[r²SCAN+D3(BJ)] Cu3Au-type ZrPt3, (111) surface, 4.6 Å thick: theoretical Eg = 0.00 eV
[PBEsol] Ta2Pt4Ni3, (001)-oriented film, ≈8-Å-thick layer with the outermost Ni substituted by Cu, indices in the ordered crystal's lattice basis: theoretical Eg = 0.00 eV
[r²SCANh] CdZn2STeSe (Cm): theoretical Eg = 1.86 eV
[HSE06] α-dimagnesium tricarbide: theoretical Eg = 2.44 eV
[HISS] Fe2Zr3Si4 (C2/m), (010) surface, 7.8 Å film: theoretical Eg = 0.00 eV
[optB86b-vdW] Mg6SSe5 (C2/m), (010) surface, 11.5 Å film: theoretical Eg = 1.24 eV
[HISS+SOC] KBiSeTe (R3m), (11-20) surface, 10.9 Å film: theoretical Eg = 1.20 eV
[HISS+SOC] BaZn2AlGe (I4mm), (100) surface, 11.1 Å film: theoretical Eg = 0.00 eV
[PBEsol] Pd8AgZn2 (Immm), (010) surface, 10.3 Å thick: theoretical Eg = 0.00 eV
[PBEsol] LaAuIn (Pnma), (010) surface, 9.6 Å film: theoretical Eg = 0.00 eV
[HSE06] Rh2In2Sn (P4/mbm), (100) surface, 3.5 Å thick: theoretical Eg = 0.00 eV
[WC] ZrTiPdIn (P4mm), (110) surface, 12.8 Å thick: theoretical Eg = 0.00 eV
[HSE06] Pd5Zn4Al (P4/mmm), (101) surface, 9.0 Å thick: theoretical Eg = 0.00 eV
[PBEsol] Zn5HgSe4Te2 (P31m): theoretical Eg = 0.51 eV
[HISS] Zr2N2Te (P63/mmc), (11-20) surface, 7.3 Å thick: theoretical Eg = 1.69 eV
[PBEsol] Al2SiTe (I-42d), (110) surface, 10.5 Å thick: theoretical Eg = 0.37 eV
[HSE06] CuAl5 (P4/mmm): theoretical Eg = 0.00 eV
[PBEsol] PtFeO2, (11-20)-oriented film, ≈8-Å-thick layer with the outermost Fe substituted by Cr, indices in the ordered crystal's lattice basis: theoretical Eg = 0.00 eV
[r²SCAN] SbVO4 (P21/c) (remark: not the ground state): theoretical Eg = 0.53 eV
[HSE06] ScHf3Pt2, (110)-oriented film, ≈8-Å-thick layer with the outermost Sc substituted by Ti, indices in the ordered crystal's lattice basis: theoretical Eg = 0.00 eV
[HSE06] V5RhPt4 (P4/mmm), (110) surface, 7.6 Å thick: theoretical Eg = 0.00 eV
[TM] NbNi2Al3 (P4/mmm): theoretical Eg = 0.00 eV
[HSE06+D3] ordered In0.5Ga0.5S (Cm): theoretical Eg = 2.51 eV
[r²SCAN+SOC] V3Ru (Fm-3m), (110) surface, 10.4 Å film: theoretical Eg = 0.00 eV